Simulation summary

| Compound | Case | Method | Remark | Result |
|---|---|---|---|---|
| gaseous S(NMe2) | - | PBE0-D3(BJ) | - | permanent electric dipole moment 3.12 D; highest occupied molecular orbital (HOMO) energy -5.75 eV; theoretical ε$_{LUMO}$ − ε$_{HOMO}$ 3.49 eV; E$_{ZPE}$ 216.2 kJ/mol; S⦵(298 K) 314 J/(mol K); harmonic frequency of the mode with the highest IR intensity 3020 1/cm |
| gaseous Nb((CH3)3CN)(N(CH3)2)3 | - | ωB97X-D3(BJ) | - | net dipole moment 0.88 D |
| gaseous SnF4(CO) | - | PBE0-D3(BJ) | - | permanent electric dipole moment 2.84 D; highest occupied molecular orbital (HOMO) energy -11.68 eV; theoretical ε$_{LUMO}$ − ε$_{HOMO}$ 8.76 eV; E$_{ZPE}$ 39.2 kJ/mol; S⦵(298 K) 401 J/(mol K); harmonic frequency of the mode with the highest IR intensity 670 1/cm |
| gaseous YCl2(NCO) | name: dichloro(isocyanato)yttrium | ωB97M-V without VV10//ωB97X-D3(BJ) | - | net dipole moment 0.72 D |
| gaseous W(SiH2Cl)Cl4 | - | ωB97X-D3(BJ) | - | net dipole moment 2.47 D |
| gaseous YCp3(PH3) | - | PBE0-D3(BJ) | - | permanent electric dipole moment 2.55 D; highest occupied molecular orbital (HOMO) energy -5.46 eV; theoretical ε$_{LUMO}$ − ε$_{HOMO}$ 4.89 eV; E$_{ZPE}$ 732.0 kJ/mol; S⦵(298 K) 549 J/(mol K); harmonic frequency of the mode with the highest IR intensity 790 1/cm |
| neutral H atom interacting with a neutral Fe atom in vacuum | lowest electronic state located, positive if the negative end points away from Fe | scalar-relativistic r²SCAN | - | dipole moment with the atoms 1.2 Å apart 1.88 D; dipole moment with the atoms 1.3 Å apart 2.06 D |
| gaseous IO | name: iodine monoxide | ωB97M-V without VV10//ωB97X-D3(BJ) | - | net dipole moment 2.39 D |
| gaseous Ru(O)H2 | name: dihydridooxoruthenium | ωB97M-V without VV10//ωB97X-D3(BJ) | - | net dipole moment 3.21 D |
| gaseous Nb(SiCl3)F4 | - | ωB97X-D3(BJ) | - | net dipole moment 0.83 D |
| gaseous SnCl2(NH2)2 | - | PBE0-D3(BJ) | - | permanent electric dipole moment 1.75 D; highest occupied molecular orbital (HOMO) energy -8.18 eV; theoretical ε$_{LUMO}$ − ε$_{HOMO}$ 6.44 eV; E$_{ZPE}$ 140.3 kJ/mol; S⦵(298 K) 394 J/(mol K); harmonic frequency of the mode with the highest IR intensity 559 1/cm |
| gaseous Be(OEt)2 | - | PBE0-D3(BJ) | - | permanent electric dipole moment 1.31 D; highest occupied molecular orbital (HOMO) energy -7.69 eV; theoretical ε$_{LUMO}$ − ε$_{HOMO}$ 7.41 eV; E$_{ZPE}$ 375.2 kJ/mol; S⦵(298 K) 404 J/(mol K); harmonic frequency of the mode with the highest IR intensity 1595 1/cm |
| gaseous IrHF | name: fluorohydridoiridium | ωB97M-V without VV10//ωB97X-D3(BJ) | a ground state's spin is unsure | net dipole moment 3.18 D |
| an isolated pair of neutral Ar and Ag atoms | lowest electronic state found, positive if the Ag end is positive | scalar-relativistic r²SCAN | - | dipole moment with the atoms 0.25 Å apart 0.81 D; dipole moment with the atoms 0.3 Å apart -0.37 D; dipole moment with the atoms 0.35 Å apart -1.95 D; dipole moment with the atoms 0.4 Å apart -3.70 D; dipole moment with the atoms 0.45 Å apart -3.80 D; dipole moment with the atoms 0.5 Å apart -3.10 D |
| an isolated pair of neutral Nb and Pt atoms | lowest electronic state found, positive if the Pt end is positive | scalar-relativistic r²SCAN | - | dipole moment with the atoms 1.4 Å apart 0.08 D; dipole moment with the atoms 1.5 Å apart -0.12 D; dipole moment with the atoms 1.6 Å apart -0.34 D; dipole moment with the atoms 1.8 Å apart -0.97 D; dipole moment with the atoms 2 Å apart -1.89 D |
| gaseous InMe3(NCMe) | name: (acetonitrile)trimethylindium | ωB97M-V without VV10//ωB97X-D3(BJ) | - | net dipole moment 6.87 D |
| gaseous Zr(NMe2)3(hfac) | hfac: hexafluoroacetylacetonato | PBE0-D3(BJ) | - | permanent electric dipole moment 1.31 D; highest occupied molecular orbital (HOMO) energy -6.12 eV; theoretical ε$_{LUMO}$ − ε$_{HOMO}$ 3.35 eV; E$_{ZPE}$ 817.7 kJ/mol; S⦵(298 K) 774 J/(mol K); harmonic frequency of the mode with the highest IR intensity 1240 1/cm |
| neutral Ca atom interacting with a neutral Pd atom in vacuum | lowest electronic state located, positive if the negative end points away from Pd | scalar-relativistic r²SCAN | - | dipole moment with the atoms 2 Å apart -4.09 D |
| gaseous Al(SiH3)2 | name: bis(silyl)aluminium | ωB97M-V without VV10//ωB97X-D3(BJ) | - | net dipole moment 0.96 D |
| neutral Pd atom interacting with a neutral Re atom in vacuum | lowest electronic state located, positive if the negative end points away from Re | scalar-relativistic r²SCAN | - | dipole moment with the atoms 1.5 Å apart -0.29 D; dipole moment with the atoms 1.6 Å apart 0.71 D; dipole moment with the atoms 1.8 Å apart 0.89 D; dipole moment with the atoms 2 Å apart 0.45 D; dipole moment with the atoms 2.2 Å apart 0.17 D |
| an isolated pair of neutral As and Nb atoms | lowest electronic state found, positive if the Nb end is positive | scalar-relativistic r²SCAN | - | dipole moment with the atoms 0.3 Å apart -2.13 D; dipole moment with the atoms 0.35 Å apart 0.62 D; dipole moment with the atoms 0.4 Å apart 1.37 D; dipole moment with the atoms 0.45 Å apart 0.73 D; dipole moment with the atoms 0.5 Å apart 4.05 D; dipole moment with the atoms 0.6 Å apart 3.07 D |
| gaseous Rh(C2H4)(C2H5)CpI | - | ωB97X-D3(BJ) | - | net dipole moment 5.46 D |
| gaseous Se(SiH3)2 | - | PBE0-D3(BJ) | - | permanent electric dipole moment 0.76 D; highest occupied molecular orbital (HOMO) energy -7.10 eV; theoretical ε$_{LUMO}$ − ε$_{HOMO}$ 6.48 eV; E$_{ZPE}$ 133.6 kJ/mol; S⦵(298 K) 339 J/(mol K); harmonic frequency of the mode with the highest IR intensity 882 1/cm |
| gaseous MoCp(CO)2(NO) | - | ωB97X-D3(BJ) | - | net dipole moment 3.64 D |
| gaseous RuOF2 | - | PBE0-D3(BJ) | a ground state's spin is unsure | molecular dipole 1.72 D; highest occupied molecular orbital energy -8.42 eV; theoretical HOMO–LUMO separation 4.01 eV; ZPVE 17.5 kJ/mol; standard absolute entropy, 298 K 305 J/(mol K) |
| gaseous SrO | name: strontium monoxide | ωB97M-V without VV10//ωB97X-D3(BJ) | - | net dipole moment 9.81 D |
| gaseous Ti(C11H21Si2)(C5H4SiMe3)Cl2 (C11H21Si2 has SMILES C[Si](C)(C)c1cc[c-]([Si](C)(C)C)c1, C5H4SiMe3 has SMILES C[Si](C)(C)c1cc[cH-]c1) | from the crystal with space group P21/c, 4 formula units per primitive cell | rev-vdW-DF2 | - | permanent electric dipole moment (μ) 4.28 D; ⟨Ti–Cl⟩ 2.340 angstrom; ⟨Ti–C⟩ 2.409 angstrom |
| gaseous c-C3F6O | name: hexafluoropropylene oxide | ωB97M-V without VV10//ωB97X-D3(BJ) | - | net dipole moment 0.43 D; orientationally averaged static electronic polarizability 6.66 Å^3 |
| neutral N atom interacting with a neutral Y atom in vacuum | lowest electronic state located, positive if the negative end points away from Y | scalar-relativistic r²SCAN | - | dipole moment with the atoms 0.15 Å apart 0.70 D; dipole moment with the atoms 0.2 Å apart 0.60 D; dipole moment with the atoms 0.25 Å apart 0.33 D; dipole moment with the atoms 0.3 Å apart -0.03 D; dipole moment with the atoms 0.35 Å apart -0.13 D; dipole moment with the atoms 0.4 Å apart 0.31 D |
| gaseous WBr5 | - | PBE0-D3(BJ) | spin-orbit coupling is treated only roughly | permanent electric dipole moment 0.82 D; highest occupied molecular orbital (HOMO) energy -6.82 eV; theoretical ε$_{LUMO}$ − ε$_{HOMO}$ 2.20 eV; E$_{ZPE}$ 11.2 kJ/mol; S⦵(298 K) 453 J/(mol K); harmonic frequency of the mode with the highest IR intensity 254 1/cm |
| neutral Sc atom interacting with a neutral Bi atom in vacuum | lowest electronic state located, positive if the negative end points away from Bi | scalar-relativistic r²SCAN | - | dipole moment with the atoms 0.3 Å apart 2.90 D; dipole moment with the atoms 0.35 Å apart 2.73 D; dipole moment with the atoms 0.4 Å apart -0.83 D; dipole moment with the atoms 0.45 Å apart -1.77 D; dipole moment with the atoms 0.5 Å apart -2.39 D; dipole moment with the atoms 0.6 Å apart -4.04 D |
| gaseous Mo(allyl)2 | name: bis(allyl)molybdenum | ωB97M-V without VV10//ωB97X-D3(BJ) | a ground state's spin is unsure | net dipole moment 0.74 D |